Calculated properties

r2SCAN meta-GGA gives a Zn atom (bonded to 3 O; to 4 O without the defect; 2.62 Å from the defect) at an O vacancy holding two H (charge +2; as one H on metal and a hydroxyl; the missing O was bonded to 2 Ga and 2 Zn; nearest metals Ga at 1.8 Å, Ga at 1.9 Å, Zn at 2.6 Å, Zn at 3.4 Å and Zn at 3.6 Å) in amorphous InGaZnO4 of low density (5.24 g/cm³) (remark: not checked against measurements; a learned potential made the glass; includes a lasting rearrangement of the glass; without the cell's charged background, about 0.2 eV higher per unit of positive charge; with the core hole its sign may differ) an initial-state contribution to the Zn 1s binding energy shift from the average over Zn atoms in the defect-free film of 1.03 eV and a Zn 1s binding energy shift in the initial-state approximation, relative to the same atom without the defect of 0.35 eV.